First-principles data

crystal	symmetry	case	method	share of the lattice thermal conductivity that is tunnelling between modes at 300 K by the Boltzmann equation in a learned potential [%]	share of the heat-carrying phonons' scattering that is by four-phonon collisions at 300 K by the Boltzmann equation in a learned potential [%]	free path beyond which half of the heat is carried at 300 K by the Boltzmann equation in a learned potential [nm]	lattice thermal conductivity along a at 300 K by the Boltzmann equation in a learned potential [W/(m K)]	lattice thermal conductivity along b at 300 K by the Boltzmann equation in a learned potential [W/(m K)]	lattice thermal conductivity along c at 300 K by the Boltzmann equation in a learned potential [W/(m K)]
Zn₂Pt₃O₈	R3̄m, no. 166	temperature: 300	Boltzmann equation in PET-MAD, on a structure that the potential relaxed and DFT didn't	1.25	7.3	160.6	31.78	31.78	6.75
BaSrMnUO₆	Pc, no. 7	temperature: 300	Boltzmann equation in PET-OMat, on a structure that the potential relaxed and DFT didn't	23.19	9.5	15.7	2.04	1.89	1.83